Computed values

We ran RPBE on AsInO6Ti [P312] (compare: mixture) and found that its V_RPBE is 11.56 Å³/atom and its E_form (GGA-RPBE) is -1.701 eV atom⁻¹.
When the dimer-reconstructed H2N–Si(NH)–O–Si–CH3 surface is calculated with VASP (PBE, initial state), the N 1s XPS peak shift is 0.27 eV and the right-atom Si 2p BE shift is 0.54 eV.
We ran r2SCAN on a (001)-oriented surface of BaLuPt2 [Pmmn] and found that its vacuum work function is 1.65 eV.
In the lab, Na2O4W (Fd-3m) shows a formation enthalpy of -1544.7 kJ/mol (single crystal, 298.15 K, solution calorimetry). When Na2O4W [Fd-3m] is calculated with PBEsol, the E_f is -2.17 eV atom⁻¹.